First-principles data

## crystal of MoS2 grown at anion share 0.76 and a temperature of 1100 °C, with niobium doping of 10^19.8 per cm³
VASP (PBEsol with hybrid band edges) results
remark: in holes, at the solubility limit
log10 of the maximum achievable doping in cm⁻³: 20.08

## baddeleyite-type tantalum oxynitride
r2SCAN+rVV10 results
magnetic moment per atom: 0.00 Bohr magnetons per atom

## monoclinic Y2NiSi2 [#12]
r²SCAN results
remark: the magnetic order is undecided
magnetic moment per atom: 0.13 Bohr magnetons per atom

## Ga2SiO5 [P-1]
r²SCAN results
E_ST(h⁺): 0.72 eV
depth of the in-gap state of the self-trapped hole: 2.08 eV

## orthorhombic HfCu2Si2 [#63]
r²SCAN results
density: 8.39 g/cc
decomposition energy (negative if stable): 52 meV per atom
cohesive energy E_c: 5.06 eV atom⁻¹
density of states at the Fermi level: 0.30 per eV per atom

## cubic Laves phase SmRh2
r²SCAN results
density: 10.96 g/cc
decomposition energy (negative if stable): -104 meV per atom
density of states at the Fermi level: 0.45 per eV per atom

## Rb2Pt3S4 [Fmmm]
HSE results
computed energy band gap: 2.42 eV

## Pt3Ag overlayer on Co-covered Rh(111) (strain +1%)
Our DFT code (PBE) results
d-band centre (ε_d): -2.48 eV
minimum exchange energy with the second layer: 0.73 eV
OH scaling-relation residual: 0.27 eV
ORR overpotential: 0.464 V
HER overpotential: 0.04 V